Task: estimate the vdW-DF2 result for OH on clean W(110) (undissociated, 0.88 molecules/nm²).
Answer: shortest adsorbate–surface O–W distance 2.18 angstrom

Task: estimate the r2SCAN+rVV10 result for the H2O molecule adsorbed on the bare (001) facet of W2N in the tetragonal β-Mo2N structure (undissociated, 0.68 molecules/nm²) (remark: the surface is metastable, as it has a lower form).
Answer: shortest adsorbate–surface O–W distance 2.24 angstrom and largest change in O-H bond length on adsorption 0.010 angstrom

Q: What does r2SCAN+rVV10 give for RuO4 adsorbed on the clean m-WO3(001) surface (undissociated, 0.92 molecules/nm²)?
A: The shortest adsorbate–surface O–W distance is 2.36 angstrom and the largest change in Ru-O bond length on adsorption is 0.032 angstrom.

Q: What does r2SCAN+rVV10 give for atomic O adsorbed on bare WC(0001), ending in W (areal density of adsorbates: 1.14 nm⁻²)?
A: The shortest adsorbate–surface O–W distance is 2.05 angstrom.